niningerite (magnesium sulfide); r2SCAN; energy relative to the P42/mnm structure: -49.74 meV/atom